Calculated properties

| formula | case | method | energy relative to the unstrained cell [meV/atom] | mean in-plane stress, positive in tension [GPa] |
|---|---|---|---|---|
| CaCu5-type Co5La | +1.6% equibiaxial strain in (11-20), other strain components zero | PET-OMat-S (machine-learned potential) | 5.242 | 3.345 |